With r2SCAN+rVV10, we obtain for tetragonal AgCuGeHgSe4 (space group I-4) (remark: only rough, in a semimetal) an Ep,mid/Ep,max of the three principal plasma energies of 1.
With r²SCAN, we obtain for hexagonal CaCdSn (space group P-62m) (remark: only rough, in a semimetal) an Ep,mid/Ep,max of the three principal plasma energies of 1.
Calculations on tetragonal Sc4Zn (space group I4/mmm) with r²SCAN yield an Ep,mid/Ep,max of the three principal plasma energies of 1, a total solar absorptance of a smooth, flat surface of 46 %, a luminous transmittance in daylight (10 nm film) of 34 %, a quasi-static Q_LSPR (−ε1/ε2) at 633 nm of 0.01, a reflectance at 633 nm of 47 % and a polarization-dependent reflectance difference (633 nm) of 4 points.
Calculations on cubic AlCoFe2 (space group F-43m) with r²SCAN yield an Ep,mid/Ep,max of the three principal plasma energies of 1, a total solar absorptance of a smooth, flat surface of 38 %, a luminous transmittance in daylight (200 nm film) of 0.00 %, a quasi-static Q_LSPR (−ε1/ε2) at 555 nm of 0.12, a reflectance at 555 nm of 57 % and a polarization-dependent reflectance difference (555 nm) of 0 points.